First-principles data

When the reaction PH2* → PH* + H* on Si-terminated NiSi2(111) is calculated with rev-vdW-DF2, the P-H separation at the saddle point for the dissociating bond is 1.55 Å, the transition-state imaginary-mode wavenumber with immobile slab atoms, sign dropped is 329 cm-1, the net atomic Bader charges summed over the adsorbate in the transition state is -0.26 e and the ZPE correction to E$_{a}$,fwd is -0.06 eV.

When a shorted capacitor of wurtzite Al0.67Sc0.33N (0001) between Ti-ended TiN(111) electrodes (12 cation planes thick, ordered alloy with zigzag chains of the rarer cation, rock-salt TiN strained to fit the film, abrupt single-domain model, planes counted from the interface that the polarization points away from) is calculated with r2SCAN+rVV10 (remark: not checked against measurements; the electrode is strained by up to 5.6%), the polar cation–anion off-centring along the film normal in cation layer 7 is 0.53 Å, the polar cation–anion off-centring along the film normal in cation layer 8 is 0.53 Å, the polar cation–anion off-centring along the film normal in cation layer 9 is 0.53 Å, the polar cation–anion off-centring along the film normal in cation layer 10 is 0.53 Å, the polar cation–anion off-centring along the film normal in cation layer 11 is 0.52 Å and the polar cation–anion off-centring along the film normal in cation layer 12 is 0.55 Å.

We ran r2SCAN+rVV10 on silver on the tungsten site in 2H-tungsten disulfide (remark: this charge state isn't settled) and found that its distance between Ag and its nearest neighbor S in the +1 charge state is 2.39 Å and its displacement of Ag from the lattice site in charge state +1 is 0.36 Å.

We ran B2GP-PLYP-D3(BJ)//ωB97X-D3(BJ) on LaCl$_{2}$I → LaCl$_{2}$ + I (gas phase) (remark: not checked against measurements; includes a large, rough spin-orbit shift) and found that its D_0 is 3.92 eV.

When an O atom (bonded to 1 In and 2 Ga; 3.09 Å from the defect) at an O vacancy holding one H (charge +1; as H on metal; the missing O was bonded to 3 In and 1 Ga; nearest metals In at 2.1 Å, In at 2.2 Å, Ga at 2.3 Å, In at 2.3 Å and Ga at 3.3 Å) in non-crystalline InGaZnO$_{4}$ is calculated with LAK on r2SCAN geometries (remark: such values missed their lab check; a learned potential made the glass), the ¹⁷O NMR quadrupolar coupling parameter C_Q is 2.79 MHz.

We ran binary-encounter-Bethe (BEB) theory on Hartree-Fock orbitals with an ωB97M-V threshold on gaseous TaMe2 (name: dimethyltantalum) (remark: not checked against measurements; Hartree-Fock's electronic state may differ from DFT's) and found that its maximum total electron-impact ionization cross section is 12.3 Å² and its incident electron energy at maximum ionization cross section is 64 eV.

When rutile-structured TiO$_{2}$ ((111) film at -2% biaxial strain, space group Cm, the ideal rutile cell's axes a ≤ b, single domain at 0 K and fixed strain) is calculated with DFT-PBEsol (remark: the same calculation in r2SCAN+rVV10 missed its lab check; functionals disagree on whether it's polar; the cell is polar, so this may be a frozen ferroelectric's response; its symmetry isn't settled; undoped rutile TiO2 comes out much too soft), the minimum principal static relative permittivity is 124, the intermediate principal component of the diagonalized static dielectric tensor is 220 and the maximum principal static relative permittivity is 660.

We ran r2SCAN+rVV10 on a surface O atom (bonded to 3 Hf, and to Hf of the adsorbate; 1.2 Å below the adsorbate-free surface's top heavy atom) beside the adsorbed product of the step (O)2Hf(NMe2)2* + H2O → (O)2Hf(NMe2)(OH)* + HNMe2 (earlier: Hf(NMe2)4 binds at O-H and loses NMe2 as HNMe2, then the grafted group loses NMe2 as HNMe2 to another O-H) on hydroxylated monoclinic HfO2(-111), with 2.3 terminal OH and 2.3 bridging OH per nm² (coverage 0.76 per nm²) (remark: the product may have lower forms) and found that its minimum O–Hf bond length is 2.11 Å, its maximum bond distance r$_{max}$(O–Hf) is 2.37 Å and its d(O–Hf_ads) is 2.38 Å.

We ran ωB97M-V//ωB97X-D3(BJ) on the dissociation of OsBr$_{4}$⁻ into OsBr$_{3}$ and Br⁻ in the gas phase (remark: not checked against measurements) and found that its reaction energy for dissociation at 0 K is 2.94 eV.

When an O atom (bonded to 3 In and 1 Zn; 3.00 Å from the defect) at an O vacancy (charge 0; the missing O was bonded to 1 In, 1 Ga and 1 Zn; nearest metals Ga at 1.5 Å, In at 1.7 Å, Zn at 2.3 Å, In at 3.2 Å and Zn at 3.4 Å) in amorphous In-Ga-Zn oxide (In:Ga:Zn = 4:2:3) is calculated with LAK on r2SCAN geometries (remark: such values missed their lab check; a learned potential made the glass), the ¹⁷O NMR quadrupolar coupling parameter C_Q is 1.06 MHz.

We ran r2SCAN with HSE06 band edges on gallium on the tantalum site in B-tantalum pentoxide (remark: such peaks were too low in GaN) and found that its free-to-bound emission peak (radiative electron capture, initial q = -1) is 2.03 eV.

When the etch step (*O)SiF3 + CF4(g) → *OCF3 + SiF4(g) (CF4 breaking the last Si-O back bond; once the site has reacted with 2 HF) on F-terminated α-cristobalite SiO$_{2}$(101) (4.9 F nm⁻²) (in-plane cell area of 1.63 nm²) is calculated with transition-state theory on r2SCAN+rVV10 (remark: this method missed its lab check on barriers), the decadic logarithm of the barrier-crossing frequency per vacant site in s⁻¹ from the gas at 1 Torr and 25 °C is -54.1, the decadic logarithm of the barrier-crossing frequency per vacant site in s⁻¹ from the gas at 1 Torr and 250 °C is -30.4, the decadic logarithm of the barrier-crossing frequency per vacant site in s⁻¹ from the gas at 1 Torr and 600 °C is -17.6, the log10 of the rate constant in s⁻¹ for passage from the adsorbed state through the TS at 25 °C is -46.9 and the log10 of the rate constant in s⁻¹ for passage from the adsorbed state through the TS at 250 °C is -22.0.

We ran rev-vdW-DF2 on an ordered monolayer of the aminosilane C15H35NSi (O-H* + R-SiMe2(NMe2) → O-SiMe2R* + HNMe2, R = undecyl) on hydroxylated α-Al2O3(0001), with 15.3 bridging OH per nm² (2.04 molecules per nm², 2 per cell) (remark: this kind of calculation missed its lab check; such tilts were far too large) and found that its mean polar angle of the tail axes w.r.t. the surface normal is 57 deg.

When MoO$_{2}$Br$_{2}$ (g) + 3 H$_{2}$ (g) = Mo (s) + 2 HBr (g) + 2 H$_{2}$O (g) is calculated with rev-vdW-DF2 (remark: this method missed its lab check, putting depositions too far uphill), the reaction energy from total electronic energies is 0.63 eV, the ΔG at 200 °C with each gas at 1 bar is 0.82 eV, the ΔG at 300 °C with each gas at 1 bar is 0.78 eV and the ΔG at 400 °C with each gas at 1 bar is 0.76 eV.

We ran r2SCAN+rVV10 on a 2-atom Rh cluster on bare wurtzite ZnO(10-10) (lowest flat-lying form) and found that its min. d(Rh–Rh), intracluster is 2.31 Å, its nearest-neighbor distance to a surface O atom is 2.10 Å, its cluster charge by Bader (QTAIM) partitioning is 0.28 e, its m$_{s}$ of the cluster (Hirshfeld, net) is 3.6 μ_B and its adhesion energy of the cluster to the support, without cluster relaxation energy (positive = attractive) is 3.92 eV.

We ran DFT (r2SCAN) on aluminum on the iridium sublattice at the γ$_{us}$ configuration for (111) slip by 1/6[11-2] in Ir (iridium) (Fm-3m, #225) and found that its Bader charge on Al at the site closest to the fault plane is 2.28 e, its shortest interatomic distance from Al at the site adjacent to the fault plane (closest site) is 2.658 Å, its Q$_{Bader}$(Al), far from the fault is 2.32 e, its d$_{NN}$(Al) far from the fault is 2.703 Å and its relaxation volume at a bulk-like site far from the fault plane is -0.7 Å³.

When the gas-phase dissociative ionization e⁻ + AlMe(OEt) → AlMe + OEt⁺ (rearranged) + 2 e⁻ is calculated with CCSD(T)//ωB97X-D3(BJ) (remark: not checked against measurements), the thermochemical threshold at 0 K is 9.68 eV.

When the reaction Si-H* + SiHCl3 → Si-SiHCl2* + HCl on (110) face of silicon in which every outermost atom carries one hydrogen atom (supercell area of 1.25 nm²) is calculated with rev-vdW-DF2//r2SCAN+rVV10 (remark: r2SCAN+rVV10 missed its lab check on barriers), the E$_{a}$ from the adsorbed state is 2.36 eV and the E$_{TS}$ relative to the separated reactants is 2.07 eV.

When a single gas-phase pair of neutral Zr and Ru atoms (lowest-lying state found, measured from the free-atom dissociation limit) is calculated with scalar-relativistic r2SCAN (remark: not checked against measurements; r2SCAN's free Zr atom has a configuration that isn't the lowest in CCSD(T)), the pair potential V(r) at r = 1 Å is 178.0 eV, the pair potential V(r) at r = 1.1 Å is 104.5 eV, the pair potential V(r) at r = 1.2 Å is 60.34 eV, the pair potential V(r) at r = 1.3 Å is 33.34 eV, the pair potential V(r) at r = 1.4 Å is 16.70 eV and the pair potential V(r) at r = 1.5 Å is 6.558 eV.

When a surface O atom (bonded to Si; accepting an H bond from N, accepting 2 H bonds from O; level with the adsorbate-free surface's top heavy atom) beside reacted Zr(NMe2)4 (turned into C8H26N4Zr (with H2 from the slab, on O)) on (0001)-oriented 4H-SiC with a single OH attached to every outermost silicon atom (1.02 nm⁻² coverage) is calculated with PBEsol ΔSCF on r2SCAN+rVV10 geometries (remark: its lab check passed, but had no case like this; an idealized termination; other products may be lower), the oxygen 1s ionisation energy referred to the adsorbate-free surface's vacuum level after calibration against a single measured line is 534.12 eV.

When silicon on the tin site in cassiterite (tin dioxide) (energetically preferred configuration in each charge state) is calculated with DD-r2SCAN (remark: not checked against measurements), the P$_{min}$ (q = 0), lowest principal value of the elastic dipole tensor P$_{ij}$ (P > 0 for expansion) is -25.5 eV, the middle principal value of the elastic dipole tensor P$_{ij}$ at q = 0 (positive = expands the crystal) is -18.8 eV and the P$_{1}$ in the 0 charge state (elastic dipole principal values ordered P$_{1}$ ≥ P$_{2}$ ≥ P$_{3}$, positive for dilatation of the crystal) is -17.0 eV.

We ran B2GP-PLYP-D3(BJ)//ωB97X-D3(BJ) on gaseous RuO2 (name: ruthenium dioxide) and found that its singlet–triplet splitting ΔE$_{ST}$ (triplet minus singlet, no ZPE) is 0.44 eV.

When H at the Σ5 (001) twist boundary in face-centred cubic Rh (one solute per 0.72 nm² of boundary area) is calculated with DFT-PBEsol (remark: the same calculation in r2SCAN missed its lab check), the min E$_{seg}$ vs. interstitial solute in bulk Rh (E$_{seg}$ < 0: segregation favored) is -0.26 eV.

We ran RPBE//r2SCAN+rVV10 on the reaction Cl* + H* → HCl(g) (recombinative desorption) at neighbouring atoms of two dimers in one row (Si-Cl and Si-H) on otherwise clean Si0.5Ge0.5(001)-2×1 (2.46 nm² cell) (remark: not checked against measurements; one random arrangement of the alloy) and found that its overall reaction energy, products separated is 2.06 eV.

We ran optB88-vdW//rev-vdW-DF2 on the elementary step SiH$_{2}$Cl* → SiH$_{2}$* + Cl* on the Ru/Si-terminated (110) surface of RuSi in the CsCl structure type (remark: the same calculation in rev-vdW-DF2 missed its lab check) and found that its activation energy from the adsorbed reactant is 0.84 eV.

We ran HSE06 on r2SCAN geometries on an In atom (bonded to 6 O; 2.64 Å from the defect) at interstitial H (charge +1; as a hydroxyl; nearest metals Zn at 2.3 Å, In at 2.5 Å, Zn at 2.6 Å, In at 2.6 Å and In at 2.8 Å) in amorphous In-Ga-Zn-O (In:Ga:Zn = 2:2:1) (remark: such values missed their lab check, which had only other elements; a learned potential made the glass) and found that its ¹¹⁵In NMR quadrupolar coupling parameter C_Q is 154 MHz.

When monoclinic (P21/c) HfO2 with uncompensated vacancies on 3.12% of the O sites (clamped to the polar phase's (001) plane at 0% biaxial strain, in its own lowest orientation, Hf32O62 cell) is calculated with DFT (r2SCAN) (remark: not checked against measurements), the orientationally averaged static dielectric constant, clamped cell is 17.9, the out-of-plane static dielectric constant (constant strain, long axis parallel to the film normal, twofold axis perpendicular to it) is 15.0, the ⟨ε$_{∞}$⟩ is 5.01, the minimum principal value of the static relative permittivity tensor at fixed strain is 14.7, the intermediate principal value of the clamped static dielectric tensor is 19.3 and the maximum principal static dielectric constant, strain-clamped is 19.8.

When the mean line of the regular O atoms inside the amorphous SiO2 in a stack of 4H-SiC(11-20) with an overlayer of SiO$_{2}$ is calculated with PBEsol ΔSCF on HSE06 geometries (remark: one small model of the interface), the binding energy of the oxygen 1s core level from the top of the 4H-SiC valence band, calibrated using one experimental line is 531.57 eV.

We ran CCSD(T)//PBE0-D3(BJ) on the gas-phase reaction BiMe2Et → BiMe2 + Et (remark: not checked against measurements) and found that its BDE at 298 K is 203.6 kJ/mol.

We ran LAK on r2SCAN geometries on a Ga atom (neighbours O at 1.85, 1.87 and 1.88 Å; nearest metal In at 3.25 Å; 1.88 Å from the defect) with the most spin in its sphere at an O vacancy (charge +1; the missing O was bonded to 2 In and 1 Ga; nearest metals Ga at 1.9 Å, In at 2.2 Å, In at 2.6 Å, In at 3.5 Å and In at 3.7 Å) in amorphous In-Ga-Zn-O (In:Ga:Zn = 3:1:1) (remark: not checked against measurements; a learned potential made the glass; it may ionize in a larger cell; the isotropic part lacks core polarization; this form is never the stable one in HSE06) and found that its ⁶⁹Ga Fermi-contact hyperfine constant is 2482 MHz, its ⁶⁹Ga hyperfine tensor eigenvalue closest to zero is 2425 MHz, its principal ⁶⁹Ga hyperfine coupling constant of intermediate magnitude is 2427 MHz and its ⁶⁹Ga HFC tensor principal value of greatest magnitude is 2595 MHz.

We ran PBEsol on rescaled r2SCAN geometries on a freestanding 1.88-nm-thick (0001)-oriented thin film of TaN (tantalum nitride) (P-6m2, #187) (13 atomic layers thick, Ta-terminated top and bottom, current in the [11-20] direction at 300 K) (remark: not checked against measurements; functionals differ widely on its moments) and found that its conductance per unit width in the ballistic limit (Fermi energy shifted by -0.2 eV) is 10.8 G₀/nm, its conductance per unit width in the ballistic limit (Fermi energy shifted by -0.1 eV) is 10.3 G₀/nm, its conductance per unit width in the ballistic limit (Fermi energy shifted by +0.1 eV) is 7.49 G₀/nm and its conductance per unit width in the ballistic limit (Fermi energy shifted by +0.2 eV) is 6.25 G₀/nm.

When the gas-phase reaction Sn(OSiMe3)4 → Sn(OSiMe3)3 + OSiMe3 is calculated with a collision-limit estimate on r2SCAN-D4//PBE0-D3(BJ) (remark: not checked against measurements), the log10 of the upper-bound first-order rate constant (s⁻¹) in the high-pressure limit at 200 °C is -21.0, the log10 of the upper-bound first-order rate constant (s⁻¹) in the high-pressure limit at 300 °C is -13.7 and the log10 of the upper-bound first-order rate constant (s⁻¹) in the high-pressure limit at 400 °C is -8.7.